Computed values

At the rev-vdW-DF2 level, the band of the bend of SiH bonded to three Si (4 modes per cell) at the reacting site before the step H* + H* → H2(g) (at the two atoms of one dimer (Si-H and Si-H)) on otherwise clean Si(001)-2×1 (2.4 nm² cell) shows a harmonic wavenumber (intensity-weighted mean) of 598 cm-1.
At the r2SCAN+rVV10 level, the band of the Hf-Cl stretch of Cl bonded to Hf (one mode per cell) at the reacting site after the step HfCl4 → HfCl3* + Cl* on bare α-quartz SiO2(0001), closed by siloxane bridges (1.4 nm² cell) (remark: such values missed their lab check in r2SCAN+rVV10; the product may have lower forms) shows a harmonic wavenumber of 388 cm-1.